Computed values

r2SCAN predicts that Na₂NbO₂(AsO₄) (C2/c, monoclinic) has a splitting of the top two valence bands of 0.00 eV.
r2SCAN+rVV10 predicts that BaCaGeS₄ (P2₁/m, monoclinic) has a splitting of the top two valence bands of 0.18 eV.